crystal; case; method; largest ∠C–Si–O [degrees]; O-Si-O bond angle [degrees]
gaseous SiMe3(O2CH); name: (formato)trimethylsilane; ωB97X-D3(BJ); 151; 49